Computed values

crystal; symmetry; system; theory; result
TaNbMo₂Se₈; Cm, No. 8; -; rev-vdW-DF2; E_form -0.75 eV/atom
Ag4Cu5; P3m1; -; LAK; E_form 0.12 eV/atom
V4C2Si; Cmcm; neutral Si vacancy, 42-atom cell; hybrid DFT (HSE06); mean density of states in a window of roughly ±0.4 eV centred on EF 0.423 states/eV per atom
SrAg2GaGe; I4mm; Pb substituting for Ag, 1 in 10; DFT-PBEsol; substitution energy 0.23 eV